Task: estimate the rev-vdW-DF2 result for C₂H₅* → CH₃* + CH₂* on Si-terminated Mo₅Si₃(110).
Answer: transition-state C–C bond length for the bond being broken 2.08 angstrom, imaginary frequency of the transition state (magnitude, rigid slab) 632 1/cm, Q_ads^TS (Bader, net) -0.70 e and zero-point energy contribution to the forward activation barrier -0.14 eV